DFT results

HSE06 ΔSCF on r2SCAN geometries run on melt-quenched amorphous InGaZnO4 (quench rate 270 K/ps), In atom (neighbours O at 2.10, 2.15, 2.21, 2.26 and 2.29 Å; H at 1.85 Å; nearest metal In at 3.07 Å; 1.85 Å from the defect) at interstitial H (charge -1; as H on metal; nearest metals In at 1.8 Å, In at 1.9 Å, In at 2.6 Å, Zn at 3.2 Å and In at 3.6 Å) (remark: not checked against measurements; a learned potential made the glass; usually not the lowest form at this charge; without the cell's charged background, about 0.2 eV higher per unit of positive charge) finished: core-level In 3d binding-energy shift (relative to its element's mean in the defect-free film) = 0.21 eV